First-principles data

1. MoCrAlC in P6_3mc, No. 186, neutral Al-on-Mo antisite (Al_Mo), relative to the pure elements, supercell of 32 atoms: PET-OMat-S (machine-learned potential) E_f 0.78 eV
2. L12 LuPd3, neutral Pd-site vacancy (V_Pd), 32-atom supercell, Lu-rich conditions: DFT-r2SCAN E_f 0.48 eV
3. BP in P-6m2, No. 187, neutral B-site vacancy (V_B) (site 2 of 2), 36-atom supercell, P-rich conditions: rev-vdW-DF2 E_f 3.83 eV
4. rhombohedral FeF3, neutral Fe-site vacancy (V_Fe), 32-atom supercell, F-rich conditions: DFT-PBEsol (remark: not the ground state; doubtful) E_f -2.98 eV
5. InGaN2 in P-4m2, No. 115, neutral In-site vacancy (V_In), relative to the pure elements, supercell of 32 atoms: MACE-MPA-0 (machine-learned potential) E_f 5.00 eV
6. GeS, neutral Ge-site vacancy (V_Ge) in a sheet, 32-atom supercell, Ge-rich conditions: DFT-PBEsol (remark: doubtful: it includes the strain energy of another functional's geometry) E_f 1.70 eV
7. ScBiFe2O6 in R3, No. 146, neutral Sc-on-Fe antisite (Sc_Fe) (3-fold site), relative to the pure elements, supercell of 40 atoms: DFT-PBE E_f -5.26 eV
8. CsInMoWO8 in P3m1, No. 156, neutral O-site vacancy (V_O) (site 4 of 4), relative to the pure elements, supercell of 36 atoms: DFT-PBE E_f 4.11 eV
9. NbV3O8 in Cmmm, No. 65, neutral vanadium-site vacancy (v_V) (site 1 of 2), relative to the pure elements, supercell of 24 atoms: DFT-PBEsol E_f 4.79 eV
10. HfPtSe2Te2 in P3m1, No. 156, neutral Pt-site vacancy (V_Pt), relative to the pure elements, supercell of 24 atoms: DFT (LDA) (remark: doubtful: it includes the strain energy of another functional's geometry) E_f 3.13 eV
11. InGa3Al2N6 in P3m1, No. 156, neutral In-on-Ga antisite (In_Ga) (site 2 of 3), relative to the pure elements, supercell of 36 atoms: PBE+D4 (remark: doubtful: it includes the strain energy of another functional's geometry) E_f 1.64 eV
12. hexagonal WSi2 in P6222, neutral Si vacancy, 27-atom cell, W-rich: DFT-PBE E_f 0.63 eV
13. ScAlN2 in P4/mmm, No. 123, neutral Al-site vacancy (V_Al), relative to the pure elements, supercell of 32 atoms: DFT-r2SCAN E_f 6.71 eV
14. Na6TlBi in R-3m, No. 166, neutral Na-site vacancy (V_Na) (next to 1 Bi, 10 Na and 3 Tl), relative to the pure elements, supercell of 32 atoms: DFT (LDA) (remark: doubtful: it includes the strain energy of another functional's geometry) E_f 0.51 eV
15. Tl2O, neutral Tl-site vacancy (V_Tl) in a sheet, 36-atom supercell, O-rich conditions: DFT (LDA) (remark: doubtful: it includes the strain energy of another functional's geometry) E_f 0.49 eV
16. CaZnPI in R3m, No. 160, neutral P-site vacancy (V_P), relative to the pure elements, supercell of 28 atoms: DFT-PBE E_f 3.57 eV
17. SnSi5N8 in Pm, neutral Sn interstitial, 28-atom cell, from the pure elements: DFT-PBEsol E_f 3.90 eV
18. YSc2AlN4 in R3m, No. 160, neutral Y-site vacancy (V_Y), relative to the pure elements, supercell of 32 atoms: DFT (LDA) E_f 8.16 eV
19. WMo3Te8 in P-6m2, No. 187, neutral Te-site vacancy (V_Te) (site 4 of 4), relative to the pure elements, supercell of 36 atoms: DFT-PBEsol (remark: doubtful: it includes the strain energy of another functional's geometry) E_f 2.77 eV
20. m-HfO2, neutral Hf-site vacancy (V_Hf), 24-atom supercell, O-rich conditions: WC (remark: doubtful: it includes the strain energy of another functional's geometry) E_f 5.57 eV
21. Mg2In3AlO8 in R-3m, No. 166, neutral In-site vacancy (V_In), relative to the pure elements, supercell of 28 atoms: PET-OMat-S (machine-learned potential) E_f 7.64 eV
22. Ge3Si3N8 in R-3m, neutral Si vacancy (6-fold site), 28-atom cell, from the pure elements: DFT-PBE E_f 9.05 eV
23. Sn3Si3N8 in P-6, neutral N vacancy (next to 3 Sn), 28-atom cell, from the pure elements: DFT-PBEsol (remark: doubtful: the cell's symmetry or starting geometry may have kept it from a lower structure) E_f 1.37 eV
24. InAl3As4 in Amm2, No. 38, neutral In-site vacancy (V_In), relative to the pure elements, supercell of 32 atoms: DFT-PBE E_f 3.16 eV
25. InMnO3 in P6_3/mmc, No. 194, neutral O-site vacancy (V_O) (3-fold site), relative to the pure elements, supercell of 30 atoms: DFT-r2SCAN (remark: not the ground state; doubtful: it includes the strain energy of another functional's geometry) E_f 3.98 eV
26. Hf3WC4 in R-3m, No. 166, neutral C-site vacancy (V_C) (next to 6 Hf), relative to the pure elements, supercell of 32 atoms: DFT-PBEsol (remark: doubtful: it includes the strain energy of another functional's geometry) E_f 1.63 eV
27. AgAl in P-6m2, No. 187, neutral Al-site vacancy (V_Al), 36-atom supercell, Al-rich conditions: SevenNet-l3i5 (machine-learned potential) E_f 0.31 eV
28. Cd3S2Se in P3m1, No. 156, neutral native Cd interstitial (Cd_i), relative to the pure elements, supercell of 36 atoms: DFT-PBE E_f 1.83 eV
29. fcc Mg, neutral Mg vacancy (V_Mg), relative to the pure elements, supercell of 27 atoms: DFT-PBEsol E_f 0.97 eV; vs measured: Mg (P63/mmc): vacancy formation energy = 0.8 eV (single crystal)
30. Ga6P5As in P3m1, No. 156, neutral Ga-site vacancy (V_Ga) (site 6 of 6), relative to the pure elements, supercell of 36 atoms: DFT-r2SCAN (remark: doubtful: it includes the strain energy of another functional's geometry) E_f 3.48 eV
31. TaN in P-3m1, No. 164, neutral O interstitial (O_i), 36-atom supercell, N-rich conditions: SevenNet-0 (machine-learned potential) E_f 0.42 eV
32. W2Mo2S7Se in Pm, No. 6, neutral S-site vacancy (V_S) (site 3 of 7), relative to the pure elements, supercell of 24 atoms: DFT-PBE (remark: doubtful: it includes the strain energy of another functional's geometry) E_f 2.93 eV